DFT results

## bixbyite In2O3 (Ia-3), F on O's site next to N on O's site, charge +1, spin 1/2, about C1 symmetry, nucleus: In with 1 N at 2.11 Å, 4 O at 2.16 to 2.19 Å and 1 F at 2.28 Å, 2.11 Å from the atom with the most spin
DD-PBE0 on HSE06 geometries results
remark: the isotropic part lacks core polarization
isotropic hyperfine coupling constant a_iso for ¹¹⁵In: -225 MHz
¹¹⁵In dipolar hyperfine coupling T (A∥ = A_iso + 2T): -3.40 MHz